## Zn2Ge3O8 [P4332], wavelength: 248, thickness: 2000, diameter: 80, bias: 5, gap: HSE06, bands: semilocal, electron mobility: 70
a photodiode's simulation (drift-diffusion from r²SCAN and HSE06, with an input set by hand) results
remark: with an input set by hand
photodiode 3 dB bandwidth: 5.52 GHz
quantum efficiency at a wavelength of 248 nm: 100 %
bandwidth-efficiency product: 5.52 GHz
saturation photocurrent density: 474.6 A/cm²